thermal Ir ALD (Ir(C2H4)2(acac) + NH3) on Ir(100), doses: 10 Pa for 2 s then 100 Pa for 10 s, with 5 s purges, acac: acetylacetonate by a mean-field microkinetic model on rev-vdW-DF2 (worse than guessing on published processes) (remark: this model missed its lab check; the precursor already loosens a ligand as it lands; the model has no sink for the precursor's carbon, so any that stays limits growth; saturation is unsure, as dense layers rebuild the surface; self-limited growth) → net Ir growth per cycle (400 °C) 0.68 atoms/nm²